Simulation summary

PtAu₂Zn₈ (#12) by r2SCAN meta-GGA => hyperbolic bandwidth 0.00 eV, average interband contribution to Im(ε) in the 800–2500 nm range 46
Mg2HfZrRh4 (P4/mmm) by r2SCAN meta-GGA => hyperbolic bandwidth 0.00 eV, average interband contribution to Im(ε) in the 800–2500 nm range 52
Hf₃Cu₄Zn₂ (#12) by r2SCAN meta-GGA => hyperbolic bandwidth 0.00 eV, average interband contribution to Im(ε) in the 800–2500 nm range 34
ScNiRu₂Ga₄ (#166) by r2SCAN meta-GGA => hyperbolic bandwidth 0.00 eV, average interband contribution to Im(ε) in the 800–2500 nm range 39
Y₃ScAu₄ (#123) by r2SCAN meta-GGA => hyperbolic bandwidth 0.00 eV, average interband contribution to Im(ε) in the 800–2500 nm range 29
Ca₂Au₇Sn (#115) by r2SCAN meta-GGA => hyperbolic bandwidth 0.00 eV, average interband contribution to Im(ε) in the 800–2500 nm range 47
ThAuSi (#187) by r2SCAN meta-GGA => hyperbolic bandwidth 0.00 eV, average interband contribution to Im(ε) in the 800–2500 nm range 19
SrCaGe₄ (#71) by r2SCAN meta-GGA => hyperbolic bandwidth 0.40 eV, average interband contribution to Im(ε) in the 800–2500 nm range 21